amorphous In2O3, In atom (neighbours O at 2.02, 2.06, 2.06, 2.15 and 2.47 Å; nearest metal In at 3.31 Å; 3.27 Å from the defect) at interstitial H (charge +1; as a hydroxyl; nearest metals In at 2.6 Å, In at 2.7 Å, In at 3.1 Å, In at 3.3 Å and In at 3.4 Å) by HSE06 on r2SCAN geometries (remark: such values missed their lab check, which had only other elements; a learned potential made the glass; includes a lasting rearrangement of the glass) → quadrupole coupling C_Q of ¹¹⁵In 260 MHz, field-gradient asymmetry η 0.81
hydroxylated α-cristobalite SiO2(101) surface with a single-silanol density of 4.9 OH/nm², etch step (*O)3Si(OH) + HF(g) + HF(g) → (*O)3SiF + HF(g) + H2O(g) (HF replacing OH, with a second HF as the proton's relay), 1.63 nm^2 surface supercell by rev-vdW-DF2//r2SCAN+rVV10 (remark: not checked against measurements) → co-adsorption energy of both molecules before reaction (negative if bound) -1.24 eV